Computed values

nitrided SiO2 on Si0.75Ge0.25(110) strained to Si, Ge atom (bonded to 3 Si at 2.38 to 2.40 Å and 1 Ge at 2.44 Å; 6.6 Å into the Si0.75Ge0.25 from the interface) in a stack
functional: PBEsol ΔSCF on HSE06 geometries
remark: atoms' shifts narrowly missed their lab check; one small model of the interface
core-level shift (CLS) of Ge 2p from its mean binding energy at interior sites of the Si0.75Ge0.25: 0.03 eV
initial-state component of the germanium 2p chemical shift from the mean peak position inside the Si0.75Ge0.25: 0.03 eV
final-state (relaxation) component of the Ge 2p chemical shift referenced to the mean peak position inside the Si0.75Ge0.25: 0.00 eV

Si(100)-(2×1), with one Cl on each dimer atom, butanethiol adsorbed, 1.18 nm² cell, gas at 10 Pa
functional: transition-state theory on rev-vdW-DF2//r2SCAN+rVV10
remark: not checked against measurements
log10 of the equilibrium fractional coverage of the molecular (non-dissociated) precursor state at 250 °C, ignoring its reactions: -10.0

In-Zn-O in the amorphous phase (In:Zn at. ratio 1:1), In atom (with a share of the trapped electrons; neighbours O at 2.15, 2.19 and 2.26 Å; nearest metal In at 2.97 Å; 1.96 Å from the defect) at an O vacancy (charge 0; the missing O was bonded to 3 In and 1 Zn; nearest metals In at 2.0 Å, In at 2.4 Å, Zn at 2.6 Å, In at 2.8 Å and Zn at 3.4 Å)
functional: r2SCAN
remark: a learned potential made the glass
Δns in the atomic sphere relative to the same atom without the defect: 0.20

H_fcc/Ru(0001) at θ_H = 1, O atom (bonded to N) of intact adsorbed NO, adsorbate coverage of 0.99 per nm²
functional: r2SCAN ΔSCF on r2SCAN+rVV10 geometries
remark: a bond of the surface opens
binding energy Eb of the oxygen 1s level with respect to the Fermi energy after calibration to one experimental line: 530.44 eV